{"compound": "NiLaGe₂", "space_group": "Pnma, #62", "method": "DFT (LDA)", "remark": "doubtful: it includes the strain energy of another functional's geometry", "formation energy from the elements [eV/atom]": -0.7}
{"compound": "Zr₅Se₇O", "space_group": "R3m, #160", "method": "DFT (r2SCAN)", "formation energy from the elements [eV/atom]": -1.8}